At the r²SCAN+D4 level, 3R-NbS₂ (01-18) (R3m) shows an E_surf of 0.60 J/m2.

According to DFT-r2SCAN, beta-NbPd₃ (021) has an E_surf of 2.15 J/m2.

According to DFT-r2SCAN, the (010) surface of Zr3Pt2CuInSn2 (Imm2) has an E_surf of 1.84 J/m2.

At the DFT-r2SCAN level, VCoB₃ (111) (Cmcm) (non-spin-polarized) shows an E_surf of 2.64 J/m2.

According to r²SCAN+rVV10, the (102) surface of Al2GeSe (I-42d) has an E_surf of 0.90 J/m2.

According to DFT-r2SCAN, SrMg₂Al₂N₄ (120) (P4/m) (alternative termination) (remark: may be polar) has an E_surf of 1.63 J/m2.

At the DFT-r2SCAN level, Sc₅Zr₅N₄ (0001) (P-3m1) shows an E_surf of 1.70 J/m2.

At the r²SCAN+rVV10 level, the (11-1) surface of SrSnAs2 (C2/c) (remark: perhaps lowered by a distortion) shows an E_surf of 0.67 J/m2.

According to DFT-r2SCAN, CaTa₂O₄ (001) (Pbcm) (remark: may be polar) has an E_surf of 1.83 J/m2.

At the DFT-r2SCAN level, Pb₃Ge₂Se₆ (01-12) (R-3c) shows an E_surf of 0.14 J/m2.

According to DFT-r2SCAN, Au₇Hg (11-20) (P-6m2) (remark: perhaps lowered by a distortion) has an E_surf of 0.77 J/m2.

According to DFT-r2SCAN, Cu₂Mo₄O₁₃ (012) (P2/c) (remark: perhaps lowered by a distortion) has an E_surf of 0.45 J/m2.

According to DFT-r2SCAN, Pb₂ThHfS₆ (110) (P2₁/c) has an E_surf of 0.48 J/m2.

At the r²SCAN+rVV10 level, CaMgCl₄ (105) (I4₁/a) shows an E_surf of 0.37 J/m2.

According to r²SCAN+rVV10, the (0001) surface of LiBiTeI2 (P3m1) has an E_surf of 0.11 J/m2.

At the DFT-r2SCAN level, the (210) surface of In16Se7S16F (Pm) (remark: perhaps lowered by a distortion) shows an E_surf of 0.41 J/m2.

At the DFT-r2SCAN level, MnTi₂O₄ (100) (Pnnm) shows an E_surf of 1.29 J/m2.

According to r²SCAN+rVV10, MnTe (001) (P4/nmm) has an E_surf of 0.14 J/m2.

According to DFT-r2SCAN, the (113) surface of TaW2CoB3 (Cmcm) has an E_surf of 3.34 J/m2.

At the DFT-r2SCAN level, TlMgB₅O₁₀ (11-1) (P2₁/c) shows an E_surf of 0.89 J/m2.

At the r²SCAN+U+rVV10 level, MnC₂H₃PO₆·2H₂O (100) (P2₁/c) shows an E_surf of 0.58 J/m2.

At the DFT-r2SCAN level, KSr₂NClF (11-20) (P3m1) shows an E_surf of 0.66 J/m2.

According to r²SCAN+rVV10, ordered Ba₁.₅Sr₀.₅C₃ (10-1) (Pm) has an E_surf of 0.63 J/m2.

According to r²SCAN+rVV10, Mg₄NiRh₆Bi₆ (111) (Im-3m) (non-spin-polarized) has an E_surf of 0.98 J/m2.